Computed values

| Formula | System | Theory | O Bader charge averaged over 2 atoms located 2.9 Å from the center of the defect [e] | Bader charge of one O atom 3.0 Å from the defect center [e] | Bader charge of one O atom 3.3 Å from the defect center [e] | Bader charge of one Hf atom 3.6 Å from the defect center [e] | Bader charge of one O atom 3.6 Å from the defect center [e] | Bader charge of one Hf atom 3.9 Å from the defect center [e] |
|---|---|---|---|---|---|---|---|---|
| monoclinic hafnium(IV) oxide | F replacing O, O site (3 × Hf, 2.04–2.14 Å), q = -1 | r²SCAN | -1.36 | -1.36 | -1.36 | 2.63 | -1.35 | 2.61 |